DFT results

| Compound | Case | Method | Remark | Result |
|---|---|---|---|---|
| otherwise H-passivated Si(110) surface | reaction AsH3(g) → AsH2* + H* (dissociative adsorption) at two top atoms that surface each other across a trough (bare Si and bare Si), slab model with a 1.25 nm² lateral cell | r2SCAN+rVV10 | this method missed its lab check on barriers; no saddle was found; the barrier from the intact adsorbed state is unknown | activation barrier (from the start of the path) 0.00 eV |
| α-cristobalite SiO2(101) with 4.9 single silanols per nm² | etch step (*O)3SiH + H2O(g) → (*O)3Si(OH) + H2(g) (H2O replacing H), 1.63 nm² cell | RPBE//r2SCAN+rVV10 | r2SCAN+rVV10 missed its lab check on barriers | activation barrier (from the adsorbed state) 2.03 eV; transition-state energy (relative to the separated reactants) 1.64 eV; reverse barrier (from the adsorbed products) 2.42 eV |
| hydroxyl-covered α-Al₂O₃(0001) surface bearing 15.3 bridging OH groups nm⁻² | reaction O-H* + Hf(NEtMe)4 → O-Hf(NEtMe)3* + HNEtMe (first ligand exchange), slab model with a 1.37 nm² lateral cell | HSE06-D3(BJ)//r2SCAN+rVV10 | r2SCAN+rVV10 missed its lab check on barriers | activation barrier (from the adsorbed state) 0.48 eV; transition-state energy (relative to the separated reactants) -0.96 eV; reverse barrier (from the adsorbed products) 0.01 eV |
| amorphous HfSiO4 | reaction Hf-O + H2O → Hf-OH + H-O of one molecule with one Hf-O bond, at one 2.07 Å bond picked as typical, with the attacked Hf bonded to 6 O, and the leaving O to 3 Hf at angles of 98° and 138° to the bond | r2SCAN+rVV10 | barely checked against measurements; a learned potential made the glass; other bonds change too; probably about 0.2 eV too low, to judge by coupled cluster on molecules; the search is unsure in glasses with a metal; includes the molecule's move from another atom, where it may react more easily; the attacked bond doesn't fully break | activation barrier (from the molecule's lowest state beside the bond) 1.42 eV |
| a-Si₃N₄ with 4.3 NH₂/nm² and 4.3 NH/nm² | reaction N-H* + SiH3(NiPr2) → N-SiH3* + HNiPr2 (SiH3(NiPr2) = (diisopropylamino)silane), 1.16 nm² of surface per supercell | ωB97M-V//r2SCAN+rVV10 | r2SCAN+rVV10 missed its lab check on barriers; a lower path may exist; its edge-sharing tetrahedra may be unusually reactive; one patch of a glass that a learned potential made; the slab has a lower form | activation barrier (from the adsorbed state) 1.35 eV; transition-state energy (relative to the separated reactants) 0.57 eV |
| H-covered AlN(0001)-2×2 with N adatoms | reaction AlCl3(g) + H* → AlCl2* + HCl(g) (exchange with a surface group; the molecule's Cl atom bonds to the surface group's H atom, and the rest of the molecule stays on the surface) at a surface N adatom, 1.00 nm² cell | ωB97M-V//r2SCAN+rVV10 | not checked against measurements; no saddle was found | activation barrier (from the adsorbed state) 2.09 eV |
| hydroxylated anatase TiO₂(001) with 4.7 terminal OH/nm² | reaction O-H* + Ti(OiPr)4 → O-Ti(OiPr)3* + iPrOH (first ligand exchange), slab model with a 1.28 nm² lateral cell | HSE06-D3(BJ)//r2SCAN+rVV10 | r2SCAN+rVV10 missed its lab check on barriers; a barrierless path may exist; a lower path may exist | activation barrier (from the adsorbed state) 0.21 eV; transition-state energy (relative to the separated reactants) -1.51 eV; reverse barrier (from the adsorbed products) 0.07 eV; overall barrier (largest rise from any state to a later one, desorption included) 0.89 eV |
| amorphous WO₃ surface bearing 4.1 OH groups per square nanometer, a model of the native oxide on W metal | reaction O-H* + Hf(NMe2)4 → O-Hf(NMe2)3* + HNMe2 (with further changes of bonds; Hf(NMe2)4 = tetrakis(dimethylamido)hafnium), 1.46 nm² of surface per supercell | HSE06-D3(BJ)//r2SCAN+rVV10 | r2SCAN+rVV10 missed its lab check on barriers; from a constrained structure, not a true saddle; one patch of a glass that a learned potential made | activation barrier (from the adsorbed state) 0.42 eV; transition-state energy (relative to the separated reactants) -1.25 eV |
| otherwise H-passivated Ge(110) surface | reaction B2H6(g) → BH3* + BH3(g) (dissociative adsorption) at two bonded surface atoms (bare Ge and bare Ge), slab model with a 1.36 nm² lateral cell | HSE06-D3(BJ)//r2SCAN+rVV10 | r2SCAN+rVV10 missed its lab check on barriers; the products lie above the transition state; the saddle covers only part of the step | activation barrier (from the adsorbed state) 0.51 eV; transition-state energy (relative to the separated reactants) 0.13 eV; overall barrier (largest rise from any state to a later one, desorption included) 1.43 eV |
| 4H-SiC(11-20) with H on all other sites | reaction H(g) + NH2* → NH* + H2(g) (abstraction by a radical) at a surface Si atom, H on an adjacent C, 1.07 nm² surface cell | ωB97M-V//r2SCAN+rVV10 | r2SCAN+rVV10 missed its lab check on barriers | activation barrier (from the adsorbed state) 0.63 eV; transition-state energy (relative to the separated reactants) 0.68 eV; reverse barrier (from the adsorbed products) 0.45 eV; overall barrier (largest rise from any state to a later one, desorption included) 0.68 eV |
| amorphous Ta2O5 with 4.7 OH per nm² | reaction C5H13O2Si* + H2O → C5H14O3Si + H* at a full inhibitor layer of trimethoxy(propyl)silane (bound by Si(nPr)(OMe)3 + H* → SiC5H13O2* + CH4O; 1.6 per nm²), 1.27 nm² cell | r2SCAN+rVV10 | this method missed its lab check on layers' densities and losses; one patch of a glass that a learned potential made; other bonds change too; the slab has a lower form | activation barrier (from the adsorbed state) 2.44 eV; transition-state energy (relative to the separated reactants) 1.89 eV; reaction energy (from the separated reactants to the adsorbed products) -0.26 eV; reaction energy (from the separated reactants to the separated products) 1.46 eV; desorption energy of the gaseous product 1.72 eV |
| OH-terminated amorphous HfO₂ (6.7 OH nm⁻²) | reaction AsH3 → AsH2* + H* (with the H going to the surface's O), 1.19 nm² of surface per supercell | r2SCAN+rVV10 | this method missed its lab check on barriers; one patch of a glass that a learned potential made; other bonds change too | activation barrier (from the adsorbed state) 0.75 eV; transition-state energy (relative to the separated reactants) 0.22 eV |
| clean Si(001)-2×1 whose outermost atomic layer is Ge | reaction AsH3(g) → AsH2* + H* (dissociative adsorption) at the two atoms of one dimer (bare Ge and bare Ge), slab model with a 2.36 nm² lateral cell | rev-vdW-DF2//r2SCAN+rVV10 | r2SCAN+rVV10 missed its lab check on barriers | activation barrier (from the adsorbed state) 0.74 eV; transition-state energy (relative to the separated reactants) 0.06 eV; reverse barrier 1.55 eV |
| Al(111) with 8.2×10¹⁴ F/cm² on its terrace | etch step *AlF2 + *F → AlF3(g) (the Al is an adatom, and takes F from the terrace), periodic surface cell, 1.10 nm² in area | RPBE//r2SCAN+rVV10 | not checked against measurements; another form of the site takes a further ligand with no barrier; other bonds change too; the saddle may be that of another motion | activation barrier (from the start of the path) 0.08 eV; overall barrier (largest rise from any state to a later one, desorption included) 1.04 eV |
| organosilicate glass (SiCOH) with two methyl groups to three Si (modelled as Si27C18O45H54) | reaction Si-CH3 + H2O → Si-OH + CH4 of one molecule with one Si-CH3 bond, at the bond with the lowest transition state found | r2SCAN+rVV10 | barely checked against measurements; the glass is a bond-switching model; probably about 0.2 eV too low, to judge by coupled cluster on molecules | activation barrier (from the molecule's lowest state beside the bond) 1.97 eV |
| W(110) with 0.9 Br per nm² on its terrace | etch step *WBr + *Br → WBr2(g) (the W is an adatom, and takes Br from the terrace), 1.13 nm² cell | r2SCAN+rVV10 | not checked against measurements; a higher saddle may lie on the way; the initial surface has a lower form | activation barrier 0.35 eV |
| amorphous InGaZnO₄ with a surface OH concentration of 6.9 per nm² | reaction O-Ta(NtBu)(NEt2)2* + H2O → O-Ta(NtBu)(NEt2)(OH)* + HNEt2 (co-reactant's ligand exchange; following O-H* + Ta(NtBu)(NEt2)3 → O-Ta(NtBu)(NEt2)2* + HNEt2; the grafted Ta is bonded to two O of the surface), slab model with a 1.16 nm² lateral cell | rev-vdW-DF2//r2SCAN+rVV10 | r2SCAN+rVV10 missed its lab check on barriers; a higher saddle may lie on the way; one patch of a glass that a learned potential made; the reference surface relaxed to a lower form | activation barrier (from the adsorbed state) 0.82 eV; transition-state energy (relative to the separated reactants) -0.08 eV; reverse barrier (from the adsorbed products) 0.63 eV |
| Mo(110) with 0.9×10¹⁴ F/cm² on its terrace | etch step *MoF2 + *F → MoF3(g) (the Mo is an adatom, and takes F from the terrace), periodic surface cell, 1.12 nm² in area | r2SCAN+rVV10 | not checked against measurements | activation barrier 0.84 eV |
| bare TiN(100) | reaction C5H13O2Si* → C3H7* + C2H6O2Si* at a full inhibitor layer of trimethoxy(propyl)silane (bound by Si(nPr)(OMe)3 → SiC5H13O2* + CH3O*; 1.7 per nm²), 1.78 nm² cell | RPBE//r2SCAN+rVV10 | r2SCAN+rVV10 missed its lab check on layers' densities and losses; an unconfirmed saddle; the saddle may be that of another motion | activation barrier 1.63 eV |
| bare copper(111) | reaction SiMe3Cl → C3H8ClSi* + H* (by C-H scission; SiMe3Cl = chlorotrimethylsilane), 0.88 nm² of surface per supercell | RPBE//r2SCAN+rVV10 | r2SCAN+rVV10 missed its lab check on barriers | activation barrier (from the adsorbed state) 1.82 eV; transition-state energy (relative to the separated reactants) 2.22 eV |
| Nb(110) with 3.3×10¹⁴ Cl/cm² on its terrace | etch step *NbCl + *Cl → NbCl2(g) (the Nb is an adatom, and takes Cl from the terrace), periodic surface cell, 1.23 nm² in area | rev-vdW-DF2//r2SCAN+rVV10 | not checked against measurements; its electronic state is in doubt; the saddle may be that of another motion | activation barrier 0.42 eV; reverse barrier (from the adsorbed products) 0.19 eV |